PBE predicts that tetragonal LaCu2Si2 [I4/mmm] has a density ρ of 6.205 g/cc, a mean NN distance of 2.586 Å, a cell parameter a of 4.163 Å, a length of lattice vector c of 9.950 Å and a mean Cu-site bond distance (CN = 4) of 2.439 Å. Experiment gives it a = 4.152, c = 9.932 Å (ThCr2Si2 type, powder, 300 K, X-ray diffraction).
PBE+D3(BJ) predicts that TaW2MoSe8 [P3m1] has a density ρ of 8.744 g/cc, a mean NN distance of 2.549 Å, a cell parameter a of 3.317 Å, a length of lattice vector c of 25.43 Å and a mean Ta-site bond distance (CN = 6) of 2.574 Å.
PBE+D3(BJ) gives BiTe [R-3m] a density ρ of 8.727 g/cc, a mean NN distance of 3.203 Å, a cell parameter a of 4.805 Å, a length of lattice vector c of 9.609 Å and a shortest Bi–X distance (X any atom) of 3.203 Å. When BiTe (tsumoite, hexagonal, P-3m1) is measured, the density is 8.16 g/cm³.
r²SCAN+rVV10 predicts that orthorhombic InBNP [Pmm2] has a density ρ of 3.998 g/cc, a mean NN distance of 1.876 Å, a cell parameter a of 3.004 Å, a lattice parameter b of 5.802 Å, a length of lattice vector c of 8.131 Å and a mean radius of the first coordination shell around the indium site of 2.059 Å.